Computed values

NbNiRuZn (space group F-43m); r²SCAN; density of states at the Fermi level: 0.63 per eV per atom
double perovskite Ba2MnReO6; r²SCAN+U; orbital-resolved DOS at EF for Ba 5d (eV⁻¹ per Ba atom): 0.083; orbital-resolved DOS at EF for Mn 3d (eV⁻¹ per Mn atom): 0.080; orbital-resolved DOS at EF for Re 5d (eV⁻¹ per Re atom): 1.82; orbital-resolved DOS at EF for O 2p (eV⁻¹ per O atom): 0.19
Li3PaPu3S8 (space group R-3m); r²SCAN; Pa magnetic moment: 0.67 μ_B; Pu magnetic moment: 4.79 μ_B
AgCuScSe3 (space group Cmcm); r²SCAN+rVV10; Im ε_inter at ħω = 0.5 eV: 21; Im ε_inter at ħω = 0.75 eV: 14; Im ε_inter at ħω = 1 eV: 10; Im ε_inter at ħω = 1.25 eV: 6.0; Im ε_inter at ħω = 1.5 eV: 2.4; Im ε_inter at ħω = 2 eV: 2.8